AlCTa2 (P63/mmc), vacancy-mediated K diffusion, substituting for Al, as a complex with a vacant Al site
functional: PBEsol on r2SCAN geometries
remark: the same calculation in r2SCAN missed its lab check; diffusion in real samples may be far faster
diffusion activation energy at the equilibrium vacancy concentration, bulk Al reference: 3.53 eV

hafnium(III) nitride (Fm-3m), vacancy-mediated Cr diffusion, Hf-substitutional, in a pair with V_Hf, rich limits at Δμi = 0 or zero vacancy formation energy, whichever is reached first, without other compounds
functional: PBEsol on r2SCAN geometries
remark: the same calculation in r2SCAN missed its lab check; diffusion in real samples may be far faster
activation energy of diffusion with equilibrium vacancies, Hf-rich: 5.12 eV
activation energy of diffusion with equilibrium vacancies, N-rich: 3.23 eV

ruthenium monosilicide (Pm-3m), vacancy-mediated Ni diffusion, Ru-substitutional, in a pair with V_Ru, rich limits at Δμi = 0 or zero vacancy formation energy, whichever is reached first, without other compounds
functional: optB86b-vdW on r2SCAN geometries
remark: the same calculation in r2SCAN missed its lab check; an upper bound; diffusion in real samples may be far faster
activation energy of diffusion with equilibrium vacancies, Ru-rich: 4.49 eV
activation energy of diffusion with equilibrium vacancies, Si-rich: 3.89 eV

Al3Ni2 (P-3m1), vacancy-mediated vanadium diffusion, Al-substitutional, in a pair with V_Al, rich limits at Δμi = 0 or zero vacancy formation energy, whichever is reached first, without other compounds
functional: RPBE on r2SCAN geometries
remark: the same calculation in r2SCAN missed its lab check; an upper bound; diffusion in real samples may be far faster
activation energy of diffusion with equilibrium vacancies, Ni-rich: 2.32 eV
activation energy of diffusion with equilibrium vacancies, Al-rich: 3.31 eV

niobium disilicide (P6222), vacancy-mediated Re diffusion, Nb-substitutional, in a pair with V_Nb, rich limits at Δμi = 0 or zero vacancy formation energy, whichever is reached first, without other compounds
functional: RPBE on r2SCAN geometries
remark: the same calculation in r2SCAN missed its lab check; diffusion in real samples may be far faster
activation energy of diffusion with equilibrium vacancies, Nb-rich: 8.25 eV
activation energy of diffusion with equilibrium vacancies, Si-rich: 6.67 eV

dinickel silicide (Pnma), vacancy-mediated Ca diffusion, Ni-substitutional, in a pair with V_Ni, axes chosen so that c > a > b, rich limits at Δμi = 0 or zero vacancy formation energy, whichever is reached first, without other compounds
functional: r²SCAN
remark: this method missed its lab check; an upper bound; diffusion in real samples may be far faster
activation energy of diffusion with equilibrium vacancies, Ni-rich: 2.37 eV
activation energy of diffusion with equilibrium vacancies, Si-rich: 1.58 eV

molybdenum (Im-3m), vacancy-mediated La diffusion, substituting for Mo, as a complex with a vacant Mo site
functional: PBEsol on r2SCAN geometries
remark: the same calculation in r2SCAN missed its lab check on differences between solutes
diffusion activation energy at the equilibrium vacancy concentration: 3.91 eV
extrinsic diffusion activation energy (fixed vacancy concentration): 0.93 eV

W2C (P-31m), Sc migration by the vacancy mechanism, on W's site, paired with a vacancy of W, rich limits set by the pure elements or spontaneous vacancies, ignoring other compounds
functional: RPBE on r2SCAN geometries
remark: the same calculation in r2SCAN missed its lab check; diffusion in real samples may be far faster
activation energy of diffusion with equilibrium vacancies, W-rich: 4.44 eV
activation energy of diffusion with equilibrium vacancies, C-rich: 4.39 eV

Al3Ru2 (I4/mmm), vacancy-mediated Hf diffusion, Hf on an Ru site next to an Ru vacancy, the lowest-energy complex having Hf shifted to Al's site, μ limits set by elemental references or spontaneous vacancies, other phases excluded
functional: optB86b-vdW on r2SCAN geometries
remark: the same calculation in r2SCAN missed its lab check; an upper bound; diffusion in real samples may be far faster
activation energy of diffusion with equilibrium vacancies, Ru-rich: 5.14 eV
activation energy of diffusion with equilibrium vacancies, Al-rich: 3.46 eV

niobium subnitride (P-31m), vacancy-mediated La diffusion, Nb-substitutional, in a pair with V_Nb, rich limits at Δμi = 0 or zero vacancy formation energy, whichever is reached first, without other compounds
functional: PBEsol on r2SCAN geometries
remark: the same calculation in r2SCAN missed its lab check; diffusion in real samples may be far faster
activation energy of diffusion with equilibrium vacancies, Nb-rich: 6.01 eV
activation energy of diffusion with equilibrium vacancies, N-rich: 4.40 eV

NiSi (Pnma), Os migration by the vacancy mechanism, on Ni's site, paired with a vacancy of Ni, axes b < a < c, rich limits set by the pure elements or spontaneous vacancies, ignoring other compounds
functional: PBEsol on r2SCAN geometries
remark: the same calculation in r2SCAN missed its lab check; diffusion in real samples may be far faster
activation energy of diffusion with equilibrium vacancies, Ni-rich: 5.02 eV
activation energy of diffusion with equilibrium vacancies, Si-rich: 3.84 eV

titanium carbosilicide (P63/mmc), vacancy-mediated Fe diffusion, substituting for Si, as a complex with a vacant Si site
functional: RPBE on r2SCAN geometries
remark: the same calculation in r2SCAN missed its lab check; a lower path may be missing; diffusion in real samples may be far faster
diffusion activation energy at the equilibrium vacancy concentration, bulk Si reference: 2.77 eV

nickel monoaluminide (Pm-3m), vacancy-mediated Sb diffusion, Al-substitutional, in a pair with V_Al, rich limits at Δμi = 0 or zero vacancy formation energy, whichever is reached first, without other compounds
functional: optB86b-vdW on r2SCAN geometries
remark: the same calculation in r2SCAN missed its lab check; an upper bound; diffusion in real samples may be far faster
activation energy of diffusion with equilibrium vacancies, Ni-rich: 2.24 eV
activation energy of diffusion with equilibrium vacancies, Al-rich: 3.31 eV

AlMo3 (Pm-3n), vacancy-mediated Y diffusion, Mo-substitutional, in a pair with V_Mo, rich limits at Δμi = 0 or zero vacancy formation energy, whichever is reached first, without other compounds
functional: optB86b-vdW on r2SCAN geometries
remark: the same calculation in r2SCAN missed its lab check; diffusion in real samples may be far faster
activation energy of diffusion with equilibrium vacancies, Mo-rich: 6.02 eV
activation energy of diffusion with equilibrium vacancies, Al-rich: 5.72 eV

niobium trialuminide (I4/mmm), vacancy-mediated vanadium diffusion, Al-substitutional, in a pair with V_Al, rich limits at Δμi = 0 or zero vacancy formation energy, whichever is reached first, without other compounds
functional: r²SCAN
remark: this method missed its lab check; an upper bound; diffusion in real samples may be far faster
activation energy of diffusion with equilibrium vacancies, Nb-rich: 2.90 eV
activation energy of diffusion with equilibrium vacancies, Al-rich: 3.55 eV

trinickel silicide (Pm-3m), vacancy-mediated Zn diffusion, Ni-substitutional, in a pair with V_Ni, rich limits at Δμi = 0 or zero vacancy formation energy, whichever is reached first, without other compounds
functional: optB86b-vdW on r2SCAN geometries
remark: the same calculation in r2SCAN missed its lab check; an upper bound; diffusion in real samples may be far faster
activation energy of diffusion with equilibrium vacancies, Ni-rich: 2.39 eV
activation energy of diffusion with equilibrium vacancies, Si-rich: 1.79 eV

elemental rhodium (Fm-3m), vacancy-mediated K diffusion, substituting for Rh, as a complex with a vacant Rh site
functional: optB86b-vdW on r2SCAN geometries
remark: the same calculation in r2SCAN missed its lab check on differences between solutes
diffusion activation energy at the equilibrium vacancy concentration: 3.10 eV
extrinsic diffusion activation energy (fixed vacancy concentration): 1.05 eV

niobium(III) nitride (P-6m2), vacancy-mediated Ag diffusion, Nb-substitutional, in a pair with V_Nb, rich limits at Δμi = 0 or zero vacancy formation energy, whichever is reached first, without other compounds
functional: optB86b-vdW on r2SCAN geometries
remark: the same calculation in r2SCAN missed its lab check; diffusion in real samples may be far faster
activation energy of diffusion with equilibrium vacancies, Nb-rich: 5.83 eV
activation energy of diffusion with equilibrium vacancies, N-rich: 3.16 eV

CoSi2 (Fm-3m), Rh migration by the vacancy mechanism, starting from Rh on Si's site and a vacancy of Si, whose lowest pair has Rh moved to Co's site, rich limits set by the pure elements or spontaneous vacancies, ignoring other compounds
functional: r²SCAN
remark: this method missed its lab check; an upper bound; a lower path may be missing; diffusion in real samples may be far faster
activation energy of diffusion with equilibrium vacancies, Co-rich: 2.90 eV
activation energy of diffusion with equilibrium vacancies, Si-rich: 3.52 eV

nickel disilicide (Fm-3m), vacancy-mediated Os diffusion, Ni-substitutional, in a pair with V_Ni, rich limits at Δμi = 0 or zero vacancy formation energy, whichever is reached first, without other compounds
functional: RPBE on r2SCAN geometries
remark: the same calculation in r2SCAN missed its lab check; diffusion in real samples may be far faster
activation energy of diffusion with equilibrium vacancies, Ni-rich: 6.15 eV
activation energy of diffusion with equilibrium vacancies, Si-rich: 5.21 eV

AlN2Ti (I41/amd), vacancy-mediated Ga diffusion, alloy with ordered site occupancy, diffusing atom at a N lattice site, forming a pair with a missing N atom
functional: optB86b-vdW on r2SCAN geometries
remark: the same calculation in r2SCAN missed its lab check; diffusion in real samples may be far faster
diffusion activation energy at the equilibrium vacancy concentration, N2 reference: 6.61 eV

rhodium monosilicide (Pnma), vacancy-mediated K diffusion, Si-substitutional, in a pair with V_Si, axes chosen so that c > a > b, rich limits at Δμi = 0 or zero vacancy formation energy, whichever is reached first, without other compounds
functional: r²SCAN
remark: this method missed its lab check; diffusion in real samples may be far faster
activation energy of diffusion with equilibrium vacancies, Rh-rich: 2.00 eV
activation energy of diffusion with equilibrium vacancies, Si-rich: 3.69 eV

columbium (Im-3m), vacancy-mediated Be diffusion, substituting for Nb, as a complex with a vacant Nb site
functional: PBEsol on r2SCAN geometries
remark: the same calculation in r2SCAN missed its lab check on differences between solutes
diffusion activation energy at the equilibrium vacancy concentration: 3.40 eV
extrinsic diffusion activation energy (fixed vacancy concentration): 0.54 eV

titanium trialuminide (I4/mmm), vacancy-mediated Ir diffusion, Ir on an Al site next to an Al vacancy, the lowest-energy complex having Ir shifted to Ti's site, μ limits set by elemental references or spontaneous vacancies, other phases excluded
functional: RPBE on r2SCAN geometries
remark: the same calculation in r2SCAN missed its lab check; diffusion in real samples may be far faster
activation energy of diffusion with equilibrium vacancies, Ti-rich: 2.79 eV
activation energy of diffusion with equilibrium vacancies, Al-rich: 3.31 eV